First-principles data

Q: What does r²SCAN give for hexagonal SnPtY (space group P-62m, no. 189)?
A: The heat of formation is -1.18 eV atom⁻¹.

Task: estimate the r²SCAN result for cubic Bi4La3Li3 (space group I-43d, no. 220).
Answer: heat of formation -0.88 eV atom⁻¹